{"compound": "Cd1 Hg1 S1 Se1", "space_group": "P3m1", "method": "HISS", "calculated direct band gap [eV]": 0.875, "directional harmonic mean hole mass ⟨1/mh*⟩⁻¹ [m_e]": 0.253}